First-principles data

HSE06-D3(BJ)//r2SCAN+rVV10 predicts that the reaction AlMe2Cl → AlMeCl* + Me* (dissociative adsorption) on bare Si(100), with buckled dimers (p(2×2)) (1.18 nm² cell) (remark: not checked against measurements) has an energy change on reactant adsorption (adsorbed minus separated) of -2.12 eV, an E(product) − E(separated reactants) of -2.67 eV and a ΔE from the isolated reactants to the product at the lowest-energy site found of -2.93 eV.
r2SCAN on r2SCAN+rVV10 geometries predicts that a surface Sn atom (bonded to 5 O, and to N of the adsorbate; 1.3 Å below the adsorbate-free surface's top heavy atom) beside reacted HfCp(NMe2)3 (split into C9H17HfN2 (on O) and C2H6N (on Sn)) on bare rutile-phase SnO<sub>2</sub> (110) substrate (areal coverage of 0.78 per square nanometer) (remark: other products may be lower) has a Q<sub>Bader</sub> of Sn (ground state) of 2.44 e and an atoms-in-molecules (AIM) charge on Sn with the core vacancy present and its charge counted of 2.69 e.
ωB97M-V//ωB97X-D3(BJ) gives the gas-phase ligand exchange Hf(N(CH3)2)3Cp + Si2H6 → HfH(N(CH3)2)2Cp + CH3N(CH3)SiH2SiH3 (remark: not checked against measurements) an enthalpy of reaction at 298 K of 43.9 kJ/mol, a Gibbs free energy of the products relative to the reactants at 100 °C and 1 bar of 34.6 kJ/mol, a Gibbs free energy of the products relative to the reactants at 200 °C and 1 bar of 32.0 kJ/mol, a Gibbs free energy of the products relative to the reactants at 300 °C and 1 bar of 29.4 kJ/mol and a Gibbs free energy of the products relative to the reactants at 400 °C and 1 bar of 26.8 kJ/mol.
r2SCAN meta-GGA gives O diffusion along the Σ27 (115)[1-10] symmetric tilt grain boundary in fcc Cu (remark: this method missed its lab check) a segregation energy from the Cu lattice interior, most stable bulk site as reference (negative = stable segregation) of -0.79 eV.
PBEsol on r2SCAN geometries predicts that the recoil ejection of F from the surface of (100)-oriented molybdenum with 1.3 × 10¹⁴ fluorine atoms/cm² added to its bare surface (primary knock-on atom F in the topmost position, 2 F–Mo bonds to the slab, directed along the normal toward vacuum, 0.79 nm² cell, 0 K) (remark: the same calculation in r2SCAN missed its lab check on differences between elements' cohesive energies) has an unrelaxed removal energy of neutral F (all atoms fixed) of 5.80 eV.
r2SCAN+rVV10 predicts that Fe/Mg(0001) (single adatom) has a minimum adatom–Mg distance at the TS of the lowest-barrier hop of 2.63 Å, a saddle-point height over the outermost atom of the clean surface, lowest-energy hopping path of 1.71 Å and an absolute value of the Hirshfeld-projected spin moment on the adatom, easiest-hop TS of 3.23 μ_B.
r2SCAN+rVV10 + transition-state theory with a kT/h prefactor gives a regular Ga-O bond near the interface of Al2SiO5 on GaN(0001) (0.1 Å into the amorphous Al2SiO5 from interface 1, the Ga face, (0001), of GaN against Al2SiO5, total charge 0, reaction: Ga-O + H2 → Ga-H + H-O) (remark: one path at one site in one model; not checked against measurements) a common logarithm of the forward rate coefficient in s⁻¹, with zero-point correction, at 125 °C of -2.8 and a common logarithm of the forward rate coefficient in s⁻¹, with zero-point correction, at 400 °C of 3.9.
DD-PBE0 on HSE06 geometries predicts that the Tc<sub>Si</sub> defect in alpha-quartz SiO<sub>2</sub> (P3<sub>2</sub>21, #154) (charge 0, spin 1/2, about C2 symmetry, nucleus: Si with 4 O at 1.60 to 1.62 Å, 3.16 Å from the atom with the most spin, mean of 2 alike) (remark: the ground state is unsure; the isotropic part lacks core polarization) has a ²⁹Si isotropic hyperfine coupling constant of -0.21 MHz and a ²⁹Si anisotropic HFCC A<sub>aniso</sub> (A∥ = A<sub>iso</sub> + 2A_aniso) of -0.67 MHz.
HSE06 ΔSCF on r2SCAN geometries gives a Zn atom (neighbours O at 1.95, 1.96, 1.99 and 2.05 Å; nearest metal Ga at 2.99 Å) in non-crystalline In–Ga–Zn oxide with [In]:[Ga]:[Zn] = 2:3:1 (pristine, quenched model 7) (remark: not checked against measurements; a learned potential made the glass) a zinc 2p core-level binding energy minus its mean value in the film without defects of -0.06 eV.
r2SCAN+rVV10 gives the band of the C-N stretch of NH bonded to C and Hf (mixed with the bend of CH bonded to two C; one mode per cell) at the reacting site after the step OH* + aniline → NHPh* + H2O on hydroxylated m-HfO<sub>2</sub>(-111) with 2.3 terminal and 2.3 bridging OH groups per nm² (lateral cell size 1.3 nm²) (remark: the product may have lower forms) a weight of the assigned motion in the band of 64 %.
DD-r2SCAN gives the Ni<sub>Zr</sub> defect in baddeleyite (ZrO<sub>2</sub>) (total magnetic moment 1 μB for q = -1 and 2 μB for q = -2) a generalised configuration coordinate offset ΔQ between the -1 and -2 charge states of 2.11 amu^½ Å and a largest shift in atomic position between the relaxed -1 and -2 charge states of 0.22 Å.
r2SCAN-D4//ωB97X-D3(BJ) gives the gas-phase dissociative ionization e⁻ + AsMe2(tBu) → AsMe2⁺ + tBu + 2 e⁻ (remark: not checked against measurements) a thermodynamic energy threshold E<sub>thr</sub> at 0 K of 10.09 eV.